DFT results

Crystal, Symmetry, System, Functional, Remark, Result
MgCu2GeSe4, I-42m, "(100) surface, 8.6 Å film", r2SCAN meta-GGA, -, ionisation energy 5.5 eV
Ga5AlSb6, Pmm2, "silicon substituting for aluminum (Si(Al)), 1 in 4", HSE06 hybrid DFT, doubtful, substitution energy E_sub 1.9 eV
W2Mo5, I4/mmm, "(001) face, 11.0 Å film", rVV10, -, vacuum work function 4.3 eV
ordered InP0.75As0.125Sb0.125, Amm2, "neutral indium-site vacancy (V(In)) (next to 1 As, 2 P and 1 Sb), 32-atom cell", DD-RSH-CAM, "doubtful: the step to a band edge, which was taken from another method's bands, may not hold here", computed E_LUMO − E_HOMO 0.000 eV